Computed values

Calculations on In4AlGaN6 (Pc) (2 + 2 superlattice) with PBE+D3 (remark: doubtful: it includes the strain energy of another functional's geometry) yield a formation energy of -0.2 eV per atom. With MACE-MPA-0 (machine-learned potential), we obtain for FeCoNi (P3m1, no. 156) a formation energy of 0.0 eV per atom. Calculations on a nanosheet of VTe2 (two layers, parallel, Te over V) with LDA (VWN) yield a density of states within about 0.2 eV of the Fermi level of 0.898 states/eV per atom, a spin polarisation near the Fermi level of -2.34 % and a largest spin moment on one atom of 0.108 μB. Calculations on a sheet of CaCl2 (two layers, turned 180°, Cl over Cl) with PBEsol+D3(BJ) yield an electron affinity of 2.6 eV. With r2SCAN, we obtain for InGaAl2O6 (Cm) (1 + 1 superlattice) a hole mass (harmonic mean over directions) of 3.229 m_e. Calculations on MoWSi2C4 (P3m1) (2 + 2 superlattice) with LAK yield a density of states within about 0.4 eV of the Fermi level of 0.361 states/eV per atom. Calculations on RbAgY2F8 (P2/m, no. 10) (1 + 1 superlattice) with SevenNet-l3i5+D3(BJ) (machine-learned potential) yield a formation energy of -3.4 eV per atom. With PBEsol, we obtain for Pb4MnFeSe4Te2 (P3m1, no. 156) (2 + 2 superlattice) a computed band gap of 0.0 eV.